DFT results

GGA-PBEsol gives L12 Ni3Pd (#221) an elastic Debye temperature of 452.2 K. GGA-PBEsol gives Li2BaSrAs2 (#164) an elastic Debye temperature of 303.6 K. PET-OMat-S (machine-learned potential) predicts that PtNiCu2 (I4/mmm) has an elastic Debye temperature of 303.4 K. GGA-PBEsol gives Y2RhAuAl4 (Amm2) an elastic Debye temperature of 361.4 K. GGA-PBEsol predicts that MgLa2Zn (P4/mmm) has an elastic Debye temperature of 217.2 K. optB88-vdW gives CsRbH2 (R3m) an elastic Debye temperature of 170.2 K. BEEF-vdW predicts that NaBeBi (#194) has an elastic Debye temperature of 216.1 K. HSE predicts that LaCo2Si (R-3m) has an elastic Debye temperature of 299.9 K. r²SCAN predicts that Sr4Sb2O (#107) has an elastic Debye temperature of 257.6 K. GGA-PBEsol predicts that LuSi2NbO8 (I-4) has an elastic Debye temperature of 621.1 K. GGA-PBEsol gives AgCuZnAl (#99) an elastic Debye temperature of 304.6 K. HSE predicts that LaZnGa2 (#123) has an elastic Debye temperature of 300.8 K. GGA-PBEsol predicts that Sr2AgAuPd2Si4 (#21) has an elastic Debye temperature of 326.6 K. GGA-PBEsol predicts that Al6AsPS4 (#12) has an elastic Debye temperature of 446.5 K. PET-OMAD-S (machine-learned potential) gives Al2NP (#31) an elastic Debye temperature of 597.4 K. HSE gives Hf2Mo (#63) an elastic Debye temperature of 252.8 K.